Simulation summary

BEEF-vdW on rescaled rev-vdW-DF2 geometries run on Pt in place of one Ru atom 0.7 Å below the Ru(10-10) surface (remark: the same calculation in rev-vdW-DF2 missed its lab check on pure metals) finished: substitution energy (Pt taken from solid Pt, Ru returned to solid Ru) = -0.38 eV, segregation energy (from the like site 4.6 Å deep, negative if this site is favored) = -0.36 eV
RPBE on rescaled rev-vdW-DF2 geometries run on Zn in place of one Si atom in the top plane of the Si-terminated hexagonal MoSi2(10-11) surface (remark: the same calculation in rev-vdW-DF2 missed its lab check on pure metals) finished: substitution energy (Zn taken from solid Zn, Si returned to solid Si) = 0.70 eV, segregation energy (from the like site 4.5 Å deep, negative if this site is favored) = -0.26 eV
r²SCAN+rVV10 on rescaled rev-vdW-DF2 geometries run on Al_Si in CoSi2(111) (Si termination, depth 1.5 Å) (remark: the same calculation in rev-vdW-DF2 missed its lab check on pure metals; the thin clean slab is slightly more stable with its upper planes slid) finished: substitution energy (Al taken from solid Al, Si returned to solid Si) = 0.27 eV, segregation energy (from the like site 6.1 Å deep, negative if this site is favored) = 0.02 eV
rev-vdW-DF2 run on F substituting for one Mo atom in the first layer of the Mo(100) surface, relaxed F position: off-site (remark: this method missed its lab check on pure metals; metastable, as the impurity lies lower away from the site) finished: substitution energy (F taken from gaseous HF minus ½ H2, Mo returned to solid Mo) = -0.49 eV, segregation energy (from the like site 4.6 Å deep, negative if this site is favored) = -4.51 eV
r²SCAN+rVV10 on rescaled rev-vdW-DF2 geometries run on one silicon atom replacing a host atom 4.0 Å beneath the (111) face of ferromagnetic nickel (remark: the same calculation in rev-vdW-DF2 missed its lab check on pure metals) finished: substitution energy (Si taken from solid Si, Ni returned to ferromagnetic solid Ni) = -1.54 eV
r²SCAN+rVV10 on rescaled rev-vdW-DF2 geometries run on Ru in place of one Rh atom 2.2 Å below the stepped Rh(211) surface (remark: the same calculation in rev-vdW-DF2 missed its lab check on pure metals; the slab may have a lower magnetic state) finished: substitution energy (Ru taken from solid Ru, Rh returned to solid Rh) = 0.01 eV, segregation energy (from the like site 4.5 Å deep, negative if this site is favored) = -0.05 eV
r²SCAN+rVV10 on rescaled rev-vdW-DF2 geometries run on Ni_Si in CoSi(100) (Co/Si-terminated, site depth 0.6 Å) (remark: the same calculation in rev-vdW-DF2 missed its lab check on pure metals; the slab may have a lower magnetic state; the clean slab may be magnetic) finished: substitution energy (Ni taken from ferromagnetic solid Ni, Si returned to solid Si) = 1.75 eV
RPBE on rescaled rev-vdW-DF2 geometries run on Ni in place of one Si atom in the top plane of the Ni/Si-terminated NiSi(111) surface, axes b < a < c, Ni relaxes off the site (remark: the same calculation in rev-vdW-DF2 missed its lab check on pure metals; a host atom moved far off its site) finished: substitution energy (Ni taken from ferromagnetic solid Ni, Si returned to solid Si) = 0.63 eV, segregation energy (from the like site 4.9 Å deep, negative if this site is favored) = -0.69 eV